First-principles data

Task: estimate the r2SCAN result for germanium at the antimony position (Ge_Sb) in FrMnSb (P4/nmm) (1 of 8 replaced).
Answer: substitutional energy 1.54 eV

Task: estimate the r2SCAN result for potassium at the lanthanum position (K_La) (site 3 of 3) in BaLa5Sb6 (C2/m) (1 of 15 replaced).
Answer: substitutional energy 3.77 eV

Task: estimate the OFR2 result for Hf substituting for Ti (7-fold site) in Ti5Se4 (I4/m) (1 in 15) (remark: doubtful: it includes the strain energy of another functional's geometry).
Answer: substitutional energy 0.27 eV

Q: What does HSE06 give for copper at the silver position (Cu_Ag) in SrAg2GaSn (I4mm) (1 of 10 replaced) (remark: doubtful: it includes the strain energy of another functional's geometry)?
A: The substitutional energy is 0.10 eV.

Q: What does r2SCAN give for Pd substituting for Sb in Sb2Se2Te (R-3m) (1 in 14) (remark: doubtful: it includes the strain energy of another functional's geometry)?
A: The substitutional energy is 0.42 eV.

Task: estimate the AM05 result for Cd substituting for Mg in MgIn7 (Fm-3m) (1 in 4) (remark: doubtful: it includes the strain energy of another functional's geometry).
Answer: substitutional energy 0.35 eV

Q: What does HSE06 give for zinc at the molybdenum position (Zn_Mo) in Mo2Ga2C (P63/mmc) (1 of 16 replaced) (remark: doubtful)?
A: The substitutional energy is 1.60 eV.

Task: estimate the optB88-vdW result for lead at the indium position (Pb_In) (next to 4 As) in In2Al5P2As5 (Cm) (1 of 6 replaced) (remark: doubtful: it includes the strain energy of another functional's geometry).
Answer: substitutional energy 1.31 eV

Q: What does HSE06 give for tin at the arsenic position (Sn_As) (6-fold site) in La2PtAs2 (P63/mmc) (1 of 12 replaced)?
A: The substitutional energy is 2.56 eV.

Q: What does MACE-MPA-0 (machine-learned potential) give for arsenic at the phosphorus position (As_P) (next to 3 Ti and 3 V) in TiV3C2P2 (P3m1) (1 of 8 replaced)?
A: The substitutional energy is 0.52 eV.

Task: estimate the LDA result for tin at the ruthenium position (Sn_Ru) (site 2 of 2) in 6H-BaRuO3 (P63/mmc) (1 of 6 replaced) (remark: doubtful: it includes the strain energy of another functional's geometry).
Answer: substitutional energy -1.18 eV

Q: What does PBEsol give for selenium at the iodine position (Se_I) (site 2 of 2) in InSnI3 (Cmcm) (1 of 18 replaced)?
A: The substitutional energy is 0.98 eV.